Relaxed structures from a DFT study of the step SiH3CH3(g) → SiH2CH3* + H* (at two bonded surface atoms (bare Ge and bare Ge)) on otherwise H-covered Si(110)

They can include metastable forms, forms that only their symmetry keeps from distorting, and reference structures, such as a clean host or a free molecule. Many lattices were held, and may come from another functional. Learned potentials proposed many of the starting structures, and made any amorphous part.

A slab (1 C, 2 Ge, 28 H and 59 Si atoms), relaxed in r2SCAN+rVV10 with the first 24 atoms held:
90
Lattice="11.5311 0 0 0 10.8716 0 0 0 23" pbc="T T F"
H 0 0.499 4.75
H 3.844 0.499 4.75
H 7.687 0.499 4.75
H 1.922 3.578 4.75
H 5.766 3.578 4.75
H 9.609 3.578 4.75
H 0 5.934 4.75
H 3.844 5.934 4.75
H 7.687 5.934 4.75
H 1.922 9.014 4.75
H 5.766 9.014 4.75
H 9.609 9.014 4.75
Si 0 1.359 5.967
Si 3.844 1.359 5.967
Si 7.687 1.359 5.967
Si 1.922 2.718 5.967
Si 5.766 2.718 5.967
Si 9.609 2.718 5.967
Si 0 6.795 5.967
Si 3.844 6.795 5.967
Si 7.687 6.795 5.967
Si 1.922 8.154 5.967
Si 5.766 8.154 5.967
Si 9.609 8.154 5.967
Si 0.002 0 7.876
Si 3.844 0.003 7.888
Si 7.686 -0.001 7.877
Si 1.924 4.075 7.88
Si 5.764 4.075 7.879
Si 9.609 4.077 7.877
Si 0.001 5.431 7.874
Si 3.844 5.434 7.878
Si 7.687 5.433 7.876
Si 1.923 9.517 7.875
Si 5.764 9.515 7.876
Si 9.611 9.519 7.874
Si 0.002 1.358 9.794
Si 3.845 1.352 9.822
Si 7.685 1.358 9.795
Si 1.926 2.713 9.798
Si 5.763 2.719 9.801
Si 9.608 2.711 9.789
Si -0.001 6.794 9.786
Si 3.842 6.8 9.792
Si 7.694 6.803 9.784
Si 1.919 8.152 9.786
Si 5.767 8.154 9.79
Si 9.615 8.158 9.786
Si 1.925 4.081 11.708
Si 5.771 4.109 11.695
Si 9.607 4.07 11.702
Si 3.841 5.45 11.715
Si 7.698 5.445 11.697
Si 11.526 5.425 11.695
Si 1.917 9.502 11.708
Si 5.771 9.505 11.713
Si 9.613 9.511 11.708
Si 3.844 10.847 11.741
Si 0.003 10.87 11.711
Si 7.691 10.868 11.711
Si 0.004 1.374 13.615
Si 7.721 1.351 13.624
Si 1.907 2.728 13.622
Ge 5.792 2.736 13.635
Si 9.618 2.709 13.615
Si 3.836 6.814 13.631
Si 7.691 6.797 13.614
Si 11.516 6.781 13.603
Si 1.893 8.128 13.609
Si 5.773 8.138 13.619
Si 9.609 8.14 13.613
Ge 3.824 1.32 13.721
H 0.009 0.505 14.833
H 7.732 0.476 14.834
H 1.881 3.611 14.828
H 9.614 3.581 14.829
H 3.837 5.935 14.84
H 7.698 5.919 14.824
H 11.515 5.911 14.818
H 1.83 9.001 14.816
H 5.804 9.018 14.826
H 9.622 9.007 14.831
H 5.809 3.629 14.895
Si 4.005 0.396 15.921
H 3.557 9.858 16.027
H 5.451 0.441 16.269
H 1.96 1.444 16.863
H 3.348 2.53 17.005
C 3.029 1.488 17.086
H 3.176 1.166 18.121

A slab (1 C, 2 Ge, 28 H and 59 Si atoms), relaxed in rev-vdW-DF2 with the first 24 atoms held:
90
Lattice="11.5311 0 0 0 10.8716 0 0 0 23" pbc="T T F"
H 0 0.499 4.75
H 3.844 0.499 4.75
H 7.687 0.499 4.75
H 1.922 3.578 4.75
H 5.766 3.578 4.75
H 9.609 3.578 4.75
H 0 5.934 4.75
H 3.844 5.934 4.75
H 7.687 5.934 4.75
H 1.922 9.014 4.75
H 5.766 9.014 4.75
H 9.609 9.014 4.75
Si 0 1.359 5.967
Si 3.844 1.359 5.967
Si 7.687 1.359 5.967
Si 1.922 2.718 5.967
Si 5.766 2.718 5.967
Si 9.609 2.718 5.967
Si 0 6.795 5.967
Si 3.844 6.795 5.967
Si 7.687 6.795 5.967
Si 1.922 8.154 5.967
Si 5.766 8.154 5.967
Si 9.609 8.154 5.967
Si 0.002 0.004 7.891
Si 3.845 0.007 7.902
Si 7.686 0.003 7.891
Si 1.925 4.072 7.893
Si 5.764 4.071 7.893
Si 9.609 4.074 7.89
Si 0.001 5.434 7.888
Si 3.844 5.438 7.892
Si 7.687 5.436 7.89
Si 1.923 9.514 7.888
Si 5.764 9.512 7.89
Si 9.611 9.516 7.887
Si 3.845 1.349 9.85
Si 0.001 1.357 9.821
Si 7.684 1.356 9.822
Si 1.926 2.716 9.823
Si 5.763 2.721 9.826
Si 9.607 2.713 9.814
Si 3.842 6.799 9.817
Si 7.695 6.803 9.809
Si 11.53 6.793 9.81
Si 1.919 8.156 9.811
Si 5.767 8.157 9.816
Si 9.615 8.162 9.812
Si 1.925 4.079 11.743
Si 5.771 4.109 11.73
Si 9.606 4.066 11.739
Si 11.525 5.429 11.731
Si 7.699 5.451 11.734
Si 1.915 9.498 11.747
Si 9.613 9.508 11.747
Si 0.003 0.004 11.752
Si 7.691 0.001 11.752
Si 3.84 5.456 11.752
Si 5.772 9.501 11.754
Si 3.844 10.849 11.782
Si 7.722 1.35 13.683
Si 0.005 1.372 13.673
Si 1.905 2.737 13.676
Ge 5.792 2.748 13.695
Si 9.619 2.717 13.672
Si 3.835 6.809 13.687
Si 7.692 6.791 13.67
Si 11.514 6.773 13.659
Si 1.891 8.129 13.663
Si 5.772 8.14 13.676
Si 9.609 8.144 13.67
Ge 3.822 1.316 13.783
H 0.011 0.485 14.895
H 7.735 0.455 14.895
H 1.878 3.641 14.883
H 9.616 3.61 14.887
H 3.835 5.909 14.898
H 7.7 5.893 14.881
H 11.514 5.883 14.875
H 1.824 9.021 14.873
H 5.806 9.037 14.887
H 9.623 9.032 14.89
H 5.812 3.663 14.956
Si 4 0.383 15.996
H 3.536 9.838 16.104
H 5.457 0.422 16.35
H 1.941 1.445 16.934
H 3.34 2.543 17.066
C 3.019 1.493 17.159
H 3.167 1.178 18.205

A slab (1 C, 2 Ge, 28 H and 59 Si atoms), relaxed in PBEsol with the first 24 atoms held:
90
Lattice="11.5311 0 0 0 10.8716 0 0 0 23" pbc="T T F"
H 0 0.499 4.75
H 3.844 0.499 4.75
H 7.687 0.499 4.75
H 1.922 3.578 4.75
H 5.766 3.578 4.75
H 9.609 3.578 4.75
H 0 5.934 4.75
H 3.844 5.934 4.75
H 7.687 5.934 4.75
H 1.922 9.014 4.75
H 5.766 9.014 4.75
H 9.609 9.014 4.75
Si 0 1.359 5.967
Si 3.844 1.359 5.967
Si 7.687 1.359 5.967
Si 1.922 2.718 5.967
Si 5.766 2.718 5.967
Si 9.609 2.718 5.967
Si 0 6.795 5.967
Si 3.844 6.795 5.967
Si 7.687 6.795 5.967
Si 1.922 8.154 5.967
Si 5.766 8.154 5.967
Si 9.609 8.154 5.967
Si 0.002 0.001 7.877
Si 3.844 0.005 7.889
Si 7.685 0 7.878
Si 1.924 4.074 7.88
Si 5.763 4.074 7.88
Si 9.609 4.076 7.878
Si 0.001 5.431 7.875
Si 3.844 5.435 7.879
Si 7.687 5.433 7.877
Si 1.923 9.517 7.876
Si 5.763 9.515 7.877
Si 9.61 9.519 7.875
Si 0.001 1.359 9.796
Si 3.845 1.352 9.825
Si 7.684 1.358 9.797
Si 1.925 2.714 9.799
Si 5.763 2.719 9.802
Si 9.607 2.712 9.791
Si 3.841 6.801 9.792
Si 7.694 6.804 9.785
Si 11.53 6.795 9.787
Si 1.918 8.154 9.787
Si 5.766 8.155 9.792
Si 9.614 8.159 9.788
Si 0.002 -0.001 11.714
Si 1.923 4.081 11.71
Si 5.77 4.11 11.695
Si 9.605 4.071 11.705
Si 7.697 5.449 11.7
Si 11.525 5.427 11.698
Si 3.84 5.45 11.714
Si 1.916 9.502 11.711
Si 5.771 9.506 11.716
Si 9.611 9.511 11.711
Si 3.843 10.849 11.746
Si 7.69 10.87 11.715
Si 0.001 1.374 13.617
Si 7.715 1.356 13.628
Si 1.905 2.729 13.624
Ge 5.788 2.743 13.639
Si 9.615 2.711 13.618
Si 3.836 6.813 13.631
Si 7.689 6.799 13.619
Si 11.515 6.782 13.608
Si 1.895 8.128 13.614
Si 5.769 8.14 13.624
Si 9.608 8.142 13.618
Ge 3.822 1.323 13.725
H 0.006 0.497 14.847
H 1.877 3.618 14.843
H 9.614 3.593 14.843
H 3.837 5.923 14.849
H 7.695 5.91 14.838
H 11.513 5.901 14.833
H 1.845 9.009 14.835
H 5.789 9.033 14.843
H 9.62 9.02 14.845
H 7.722 0.472 14.85
H 5.808 3.643 14.901
Si 4.008 0.39 15.92
H 3.538 9.842 16.012
H 5.474 0.413 16.254
H 1.968 1.441 16.891
H 3.372 2.536 17.017
C 3.05 1.485 17.105
H 3.211 1.158 18.146
